Simulation summary

Compound	Symmetry	Case	Theory	Remark	Result
Bi2SeS2	Pm	-	PBE+D3(BJ)	-	hole effective mass (harmonic mean over directions) 0.288 mₑ; energy of mixing ΔE_mix (reference states: Bi2S3 and Bi2Se3, both in space group R-3m) 10.23 meV atom⁻¹
InAlO3	C2/m	-	r2SCAN	doubtful	hole effective mass (harmonic mean over directions) 3.123 mₑ
AlLi4O6Ta	Amm2	-	PBEsol	-	hole effective mass (harmonic mean over directions) 1.971 mₑ; G_VRH 46.07 GPa; E_VRH 117.5 GPa
Zn2SiGeP4	I-4	-	TASK	-	hole effective mass (harmonic mean over directions) 0.322 mₑ
Al2Ga3InP6	Cm	-	PBEsol	-	hole effective mass (harmonic mean over directions) 0.274 mₑ; energy of mixing ΔE_mix (reference states: InGaP2 and AlGaP2, both in space group Cm) -0.516 meV atom⁻¹
beta-InSe	-	2D sheet, 2 layers thick	PBEsol+D3	doubtful	hole effective mass (harmonic mean over directions) 1.632 mₑ
Mo4S5Te2Se	Pm	-	r2SCAN	-	hole effective mass (harmonic mean over directions) 0.865 mₑ
otavite (CCdO3)	R-3c	-	LDA	-	hole effective mass (harmonic mean over directions) 1.552 mₑ
BaHfO6SrTi	I-4	-	PBEsol	doubtful	hole effective mass (harmonic mean over directions) 1.283 mₑ
InB3N4	P-43m	-	r2SCAN+D3(BJ)	-	hole effective mass (harmonic mean over directions) 0.944 mₑ
InSbSe3	R3m	-	r2SCAN+D4	-	hole effective mass (harmonic mean over directions) 0.402 mₑ
Sc3In2N5	R-3m	-	LDA	-	hole effective mass (harmonic mean over directions) 0.397 mₑ; G_VRH 125.7 GPa; E_VRH 315.5 GPa; C11 420.5 GPa; C12 122.7 GPa; C13 112.9 GPa